At the HSE level, CsCdSb (P63/mmc) shows a theoretical min. direct gap of 0.75 eV. According to r2SCAN+rVV10, CsTaO3 (R3m, #160) has a theoretical min. direct gap of 3.84 eV. In experiments on LiBiO3 (Pccn), the band gap is 1.63 eV. At the r²SCAN level, LiBiO3 (Pnma, #62) shows a theoretical min. direct gap of 1.14 eV. According to HSE, BaSrNp2N6 (I222, #23) has a theoretical min. direct gap of 1.43 eV. At the r2SCAN+rVV10 level, Sb2As2O3Cl6 (P-4, #81) shows a theoretical min. direct gap of 4.09 eV. According to HSE, HfSeIBr (Pnma, #62) has a theoretical min. direct gap of 2.24 eV. When K2S (Fm-3m) is measured, the density is 1.8 g/cm³ (fluorite, X-ray). At the HSE level, K2S (Fm-3m) shows a theoretical min. direct gap of 3.48 eV, a density of 1.80 g/cm3 and an E_compound − E_competing phases of -189 meV/atom. According to HSE, Li2Mg2O(O2)2 (P-3m1, #164) has a theoretical min. direct gap of 4.13 eV.